Crystal; Symmetry; Case; Method; Computed bandgap [eV]
Pb₆SSe₅; C2/m; under biaxial strain of -1% in the (100) plane; HISS; 0.72